Calculated properties

FeCo4Al3 (Im-3m) was studied in DFT (r2SCAN), where its formation energy equals -0.43 eV/atom.